Simulation summary

With PBE+D3(BJ), we obtain for a sheet of CuSnO2 (P4mm) (3 layers) (remark: doubtful) a cleavage energy E$_{cl}$ of 0.44 J m⁻².
Calculations on a 2D sheet of 4H-tin disulfide (1 monolayer) with PBE+D3(BJ) yield a cleavage energy E$_{cl}$ of 0.32 J m⁻².
Calculations on a 2D sheet of Fe$_{2}$AsI (No. 99) (4-layer stack) with rev-vdW-DF2 yield a cleavage energy E$_{cl}$ of 0.57 J m⁻².
Calculations on a 2D sheet of HgPbTe$_{2}$ (No. 156) (3-layer stack) with r²SCAN+D3(BJ) yield a cleavage energy E$_{cl}$ of 0.28 J m⁻².
With PET-OMAD-S+D3(BJ) (machine-learned potential), we obtain for a 2D sheet of tetradymite-type Sb$_{2}$SeTe$_{2}$ (2-layer stack) a cleavage energy E$_{cl}$ of 0.72 J m⁻².
With PBE+D3(BJ), we obtain for a 2D sheet of Sc$_{2}$F$_{3}$Br$_{3}$ (No. 146) (2-layer stack) a cleavage energy E$_{cl}$ of 0.21 J m⁻².
Calculations on a 2D sheet of aluminum nitride (No. 187) (3-layer stack) with rVV10 yield a cleavage energy E$_{cl}$ of 0.58 J m⁻².
With PBE+D3(BJ), we obtain for a 2D sheet of hafnium ditelluride (No. 164) (1 monolayer) a cleavage energy E$_{cl}$ of 0.51 J m⁻².
With PBE+D3(BJ), we obtain for a 2D sheet of GaInS$_{2}$ (No. 160) (2-layer stack) a cleavage energy E$_{cl}$ of 0.31 J m⁻².
Calculations on a sheet of HfSSe (P2/m) (1 layer) with SevenNet-0+D3(BJ) (machine-learned potential) yield a cleavage energy E$_{cl}$ of 0.43 J m⁻².
With PET-OMAD-S+D3(BJ) (machine-learned potential), we obtain for a 2D sheet of antimony tribromide (No. 148) (1 monolayer) (remark: doubtful) a cleavage energy E$_{cl}$ of 0.28 J m⁻².
Calculations on a 2D sheet of WAsBr (No. 186) (2-layer stack) with rev-vdW-DF2 yield a cleavage energy E$_{cl}$ of 0.70 J m⁻².